First-principles data

transition-state theory on optB88-vdW//r2SCAN+rVV10 gives the reaction C5H7O2* + H2 → Hacac + H* at a full inhibitor layer of acetylacetone (enol) (bound by Hacac → C5H7O2* + ½ H2; 2.7 per nm²) on bare W(110) (1.48 nm² cell, gas at 10 Pa) (remark: r2SCAN+rVV10 missed its lab check on layers' densities and losses) an E_a(from adsorbed state, 250 °C) in the Arrhenius rate law of 0.61 eV, a log10 of the first-order rate constant for reaction of the adsorbed species, in s⁻¹, at 250 °C of 4.2, a log10 k_r (reverse reaction, k_r in s⁻¹) at 250 °C of 8.1, an Arrhenius activation energy for desorption of the gaseous product at 250 °C of 2.18 eV, a lg(k_des/s⁻¹) for gaseous product desorption, T = 250 °C of -0.4 and a log10 of the reaction probability per surface collision at 250 °C of -16.7.

ωB97M-V//ωB97X-D3(BJ) gives the gas-phase dissociation Mg(OEt)⁻ → Mg + OEt⁻ (remark: not checked against measurements) a dissociation energy D_0 of 1.93 eV.

rev-vdW-DF2 predicts that cyclo-C(CCH3)CHCHCHCH adsorbed on the Al/Ni-terminated NiAl(110) surface (remark: this method missed its lab check) has a formation energy (reference species: CH4(g), H2(g)) of 7.80 eV.

HSE06 on r2SCAN+rVV10 geometries predicts that magnesium-doped ZrO2 in the polar Pca2_1 phase, Mg on 3.12% of cation sites with compensating V_O on 1.56% of O sites ((001)-oriented film at +3% epitaxial strain, biaxial, one Zr31MgO63 special quasirandom structure, uniform switching in which polar layers become spacers and vice versa) (remark: not checked against measurements; the path passes a structure below both polar states; may be too low, as this method's own top may lie elsewhere) has a ΔE_sw (switching barrier) of 3.5 meV per formula unit.

r2SCAN+rVV10 predicts that the band of the O-H stretch of hydrogen-bonded OH bonded to Si (the 2nd highest in wavenumber of 3 such; one mode per cell) at the reacting site after the step O-H* + SiMe2(NMe2)2 → O-SiMe(NMe2)2* + CH4 on amorphous SiO2 with 4.1 OH per nm² (1.5 nm² cell) (remark: one small patch, and a learned potential made the glass; the product may have lower forms) has an avg. bond length (stretching bonds) of 0.982 Å, a bond-parallel Cartesian force constant k_∥ between the two bonded atoms of 39.4 eV/Å² and a H-bond contact distance between H and O of 1.67 Å.

DFT-r2SCAN predicts that an O atom (bonded to 1 In, 1 Ga and 1 Zn; 2.70 Å from the defect) at an O vacancy holding one H (charge +1; as H on metal; the missing O was bonded to 2 Ga and 1 Zn; nearest metals Ga at 2.0 Å, Ga at 2.0 Å, Zn at 2.9 Å, Ga at 3.2 Å and Ga at 3.3 Å) in a-InGaZnO (In:Ga:Zn = 1:3:2) (remark: such values missed their lab check; a learned potential made the glass) has a ¹⁷O quadrupole coupling constant (C_Q) of 5.19 MHz and an electric-field-gradient (EFG) asymmetry η of 0.23.

transition-state theory on PBE0-D3(BJ) predicts that the gas-phase reaction Ti(C5Me5)(OiPr)3 → Ti(C5Me5)(OH)(OiPr)2 + propene (remark: not checked against measurements) has a log10 k_uni (s⁻¹) in the high-pressure limit at 200 °C of -14.3, a log10 k_uni (s⁻¹) in the high-pressure limit at 300 °C of -9.4 and a log10 k_uni (s⁻¹) in the high-pressure limit at 400 °C of -6.0.

ωB97M-V//ωB97X-D3(BJ) gives the gas-phase dissociative electron attachment e⁻ + TeH(OMe) → Te(OMe) + H⁻ (remark: not checked against measurements) a thermochemical threshold E_th(0 K) of 1.83 eV.

non-spin-polarized r2SCAN+rVV10//rev-vdW-DF2 in VASP predicts that the reaction CHCHCC* → C2H2* + C2* on Mo(111) (remark: the same calculation in rev-vdW-DF2 missed its lab check; these minima needn't be the lowest) has a forward activation energy from the local minimum immediately preceding the transition state of 0.555 eV and a reverse barrier height measured from the first local minimum past the saddle point of 0.816 eV.

DFT-r2SCAN gives the recoil ejection of OH from the surface of amorphous Si2N2O with 1.7 NH2, 3.4 OH and 3.4 NH per nm² (recoil group: whole OH, direction: outward normal, surface attachment: 1 O-Si bond, depth of group's O below highest atom: 1.02 Å, cell: 1.18 nm², temperature: 0 K) (remark: a learned potential made the glass) an initial length of the O–Si bond to the surface of 1.62 Å, a O-H bond length within the group (before the kick) of 0.98 Å, an initial net Bader charge of the group of -0.82 e, a pre-kick Bader charge of the kicked O of -1.49 e and an average net atomic charge (Bader) per Si atom bonded to it before the recoil is applied of 3.14 e.

ωB97M-V//ωB97X-D3(BJ) gives the gas-phase dissociative ionization e⁻ + SiCpF3 → SiF3⁺ + Cp + 2 e⁻ (remark: not checked against measurements) a thermochemical threshold E_th(0 K) of 12.54 eV.

RPBE + Boltzmann transport with electron-phonon scattering gives cubic YCd3 (Fm-3m, cubic) (remark: the same calculation in r2SCAN missed its lab check) a ρ_ph(295 K) of 16.5 uOhm cm and an electron mean free path λ at 295 K, from the ρλ product and the phonon-limited resistivity of 9.58 nm.

one-shot HSE06 on r2SCAN+rVV10 orbitals and geometries predicts that a free-standing (011) slab of monoclinic (P21/c) HfO2 with 8 cation layers (3 O replaced by NH on each surface per 37 Å² cell) (remark: not checked against measurements) has a surface energy (mean of both faces, relative to the crystal and free NH3 and H2O at 0 K) of 2.7 J/m², an energy above the monoclinic bulk (space group P21/c), with NH3 and H2O referenced to the free molecules at 0 K of 797.6 meV per cation and a reaction energy relative to the bare film per O replaced by NH, with NH3 consumed and H2O released (negative if favorable) of 0.875 eV.

RPBE//rev-vdW-DF2 predicts that the reaction Ni(dmap)2* + O* → Ni(CH3N(CH2)CH2CH(CH3)O)(dmap)* + OH* on Ni(111) (dmap: 1-dimethylamino-2-propoxide) (remark: this method puts whole depositions too far uphill) has a ΔE_r (each adsorbed species calculated separately) of 0.38 eV.

scalar-relativistic r2SCAN predicts that a free pair of neutral potassium and bromine atoms (lowest-energy electronic state found) has a highest occupied molecular orbital (HOMO) energy at r = 0.5 Å of -3.97 eV, a highest occupied molecular orbital (HOMO) energy at r = 0.6 Å of -3.83 eV, a highest occupied molecular orbital (HOMO) energy at r = 0.7 Å of -4.36 eV, a highest occupied molecular orbital (HOMO) energy at r = 0.8 Å of -3.72 eV, a highest occupied molecular orbital (HOMO) energy at r = 0.9 Å of -2.43 eV and a highest occupied molecular orbital (HOMO) energy at r = 1 Å of -2.73 eV.

optB88-vdW//rev-vdW-DF2 gives MoOBr4* dissociation to MoBr4* + O* over the hexagonal MoSi2(10-11) surface with Si termination (remark: the same calculation in rev-vdW-DF2 missed its lab check; only an estimate, as no saddle converged; further bonds break past the saddle) an energy of the activated complex relative to the reactant in the gas phase of -2.98 eV.